First-principles data

r2SCAN meta-GGA run on In3Ga2P2Sb3 (space group R3m), +0.5% uniaxial strain parallel to [0001] finished: mean transverse strain = -0.116 %
GGA-PBEsol run on MoAlB4 (space group P6/mmm), -2.4% uniaxial strain parallel to [1-100] finished: mean transverse strain = 0.476 %
r2SCAN meta-GGA run on RbPtO6Cl (space group P312), -1% uniaxial strain parallel to [0001] finished: mean transverse strain = 0.073 %
r2SCAN+D3(BJ) run on HfSeTe (space group P3m1), +2.4% uniaxial strain parallel to [11-20] finished: mean transverse strain = -0.458 %
r2SCAN meta-GGA run on wurtzite zinc(II) selenide, +2% uniaxial strain parallel to [1-100] finished: mean transverse strain = -0.566 %
r2SCAN+D3(BJ) run on 1T-niobium ditelluride, +0.75% uniaxial strain parallel to [11-20] finished: mean transverse strain = -0.202 %
r2SCAN meta-GGA run on Mg3ZnO4 (space group P3m1), -1% uniaxial strain along [0001] finished: mean transverse strain = 0.280 %
r2SCAN+D3(BJ) run on epsilon-indium monoselenide, +1% uniaxial strain parallel to [11-20] finished: mean transverse strain = -0.286 %
r2SCAN meta-GGA run on silicon dioxide (space group I-42d), +2% uniaxial strain parallel to [110] finished: mean transverse strain = 0.021 %
r2SCAN meta-GGA run on SnSi2Ge3 (space group I-4m2), +2% uniaxial strain parallel to [001] finished: mean transverse strain = -0.522 %
r2SCAN meta-GGA run on ordered Si0.4375Ge0.5625 (space group P3m1), +2.4% uniaxial strain parallel to [0001] finished: mean transverse strain = -0.257 %
r2SCAN meta-GGA run on wurtzite magnesium selenide, +1.5% uniaxial strain parallel to [1-100] finished: mean transverse strain = -0.513 %
r2SCAN+D3(BJ) run on Te4As3PI4 (space group P3m1), +2.4% uniaxial strain parallel to [1-100] finished: mean transverse strain = -0.636 %
r2SCAN meta-GGA run on GaAl2N3 (space group P-3m1), -1% uniaxial strain parallel to [11-20] finished: mean transverse strain = 0.183 %
r2SCAN meta-GGA run on wurtzite gallium(III) phosphide, -0.8% uniaxial strain parallel to [11-20] finished: mean transverse strain = 0.164 %
r2SCAN meta-GGA run on NbPtAl2 (space group P4/mmm), -1.5% uniaxial strain parallel to [001] finished: mean transverse strain = 0.819 %
r2SCAN meta-GGA run on Cd3HgSTe3 (space group P3m1), -1% uniaxial strain along [11-20] finished: mean transverse strain = 0.339 %
r2SCAN meta-GGA run on In7P2As2Sb3 (space group R3m), +2.4% uniaxial strain parallel to [0001] finished: mean transverse strain = -0.531 %
r2SCAN meta-GGA run on Pb2CdSnTe4 (space group R3m), -1% uniaxial strain parallel to [0001] finished: mean transverse strain = 0.335 %
HSE06+D3 run on CuAu-ordered copper aluminium diselenide (space group P-4m2), -1.6% uniaxial strain parallel to [110] (remark: doubtful: the cell may not be fully relaxed) finished: mean transverse strain = 0.952 %
r2SCAN meta-GGA run on Zr6WPt (space group I4/mmm), -1.6% uniaxial strain along [110] finished: mean transverse strain = 0.551 %
GGA-PBEsol run on InGaBP3 (space group P3m1), -1% uniaxial strain along [0001] finished: mean transverse strain = 0.259 %
r2SCAN meta-GGA run on alpha-magnesium antimonide, +0.5% uniaxial strain parallel to [0001] finished: mean transverse strain = -0.086 %
r2SCAN meta-GGA run on ZrCoNiSi2 (space group I-4m2), +1% uniaxial strain along [001] finished: mean transverse strain = -0.336 %